DFT results

## GeLiPd4Si [P4/mmm], (112) slab
RPBE results
Ead of O using RPBE: 0.22 eV
energy of adsorption of CO (GGA-RPBE): -0.90 eV
difference in adsorption energy (O minus CO) calculated with the RPBE functional: 1.12 eV

## BPd4 [P4122], (101) slab
RPBE results
Ead of O using RPBE: 1.58 eV
energy of adsorption of CO (GGA-RPBE): -1.29 eV
difference in adsorption energy (O minus CO) calculated with the RPBE functional: 2.86 eV

## GaPtZn2 [P4/mmm], (111) slab, slab: large
RPBE results
remark: relaxed again to a volume 8% larger than its try's
Ead of O using RPBE: 0.28 eV
energy of adsorption of CO (GGA-RPBE): -0.46 eV
difference in adsorption energy (O minus CO) calculated with the RPBE functional: 0.74 eV

## NiZn2 [P-3m1], (01-11) slab
RPBE results
remark: relaxed again to a volume 8% larger than its try's
Ead of O using RPBE: 0.27 eV
energy of adsorption of CO (GGA-RPBE): -1.43 eV
difference in adsorption energy (O minus CO) calculated with the RPBE functional: 1.70 eV

## Hf2NbRh2B3 [Cmcm], (010) surface
RPBE results
Ead of O using RPBE: -0.68 eV
energy of adsorption of CO (GGA-RPBE): -1.42 eV
difference in adsorption energy (O minus CO) calculated with the RPBE functional: 0.74 eV

## Fe3Ga2 [C2/m], (11-2) surface, slab: large
RPBE results
Ead of O using RPBE: -0.01 eV

## C9Cs [P63/mmc], (0001) slab
RPBE results
Ead of O using RPBE: 1.36 eV

## Bi2Pd3S2 [I213], (110) slab
RPBE results
Ead of O using RPBE: 1.17 eV
energy of adsorption of CO (GGA-RPBE): -1.31 eV
difference in adsorption energy (O minus CO) calculated with the RPBE functional: 2.48 eV